compound	symmetry	theory	result
Cs1 N4 Ni20	Cmmm, No. 65	r²SCAN	ρ 7.82 g/cm³; energy relative to competing phases 100 meV atom⁻¹; cohesive energy (E$_{coh}$) 4.45 eV atom⁻¹; total density of states (TDOS) at E$_F$ 0.94 per eV per atom
ZnNiGeO4	Imma	r2SCAN+U	ρ 6.04 g/cm³; energy relative to competing phases 17 meV atom⁻¹